At the r2SCAN level, the Nb2Co3Ge (10-10) surface in P63/mmc, No. 194 (12.6 Å film) shows a theoretical energy gap of 0.0 eV.